Calculated properties

Cs3H3S2 (C2/m) (gap: HSE06, wavelength: 589, thickness: 500) was studied in r2SCAN+rVV10, where its calculated Kane energy of the transition across the least direct gap equals 1.57 eV.
LaLiSn2 (Cmcm) was studied in r2SCAN+rVV10, where its magnetic moment equals 0.00 μB per atom.
Within PET-MAD, anharmonic (SCPH), static frequency at 300 K, on a structure that the potential relaxed and DFT didn't, Cu2InO4Sc (R-3m) (temperature: 300) is found to have a static frequency of the lowest optical mode at Γ at 300 K by SCPH in a learned potential of 45 cm⁻¹.
BaNb2O5 (Pmma) was studied in r²SCAN, where its formation energy equals -2.99 eV per atom.
AgAuBr2 (Pccm) was studied in r2SCAN, averaged at 300 K, where its mean hole mass equals 0.48 mₑ.
Within r2SCAN+rVV10, Bi3SbTh5 (P63/mcm) is found to have a formation energy of -0.79 eV per atom.
Within r2SCAN+rVV10, averaged at 300 K, LaSe2Tl (P63/mmc) is found to have a mean hole mass of 0.40 mₑ.
Within rev-vdW-DF2, ordered GeI0.5Cl3.5 (Pm) is found to have a volume of 31.8 Å³ per atom.
LaPRu2Si (I4mm) was studied in optB86b-vdW, where its density equals 7.72 g/cm³, its energy above competing phases equals -32 meV/atom and its states at Fermi level equals 0.48 per eV per atom.
Within r²SCAN, La2O6TiZn (P21/c) is found to have a magnetic moment of 0.00 μB per atom.
Within GGA-PBE, Li4Sb3Sn (P4/mmm) is found to have a magnetic moment of 0.00 μB per atom.
TiNi3P2 (Pmn21) was studied in GGA-PBEsol, where its density equals 6.87 g/cm³ and its states at Fermi level equals 0.76 per eV per atom.
Within r2SCAN, averaged at 300 K, double perovskite Bi2CrFeO6 is found to have a mean hole mass of 2.90 mₑ.
K2Ce(BO3)2 (R-3m) was studied in r²SCAN, where its volume equals 14.1 Å³ per atom.
Within r²SCAN, PTa (P63/mmc) is found to have a volume of 15.7 Å³ per atom.
Within r²SCAN, Ca3O9TiZr2 (P21/c) is found to have a formation energy of -3.53 eV per atom.